First-principles data

1. Mg$_{4}$ZnSeTe$_{4}$ in #8: SevenNet-l3i5+D3(BJ) (machine-learned potential) volume 31 Å³ per atom
2. PtCu$_{3}$Al in #44: HSE volume 13 Å³ per atom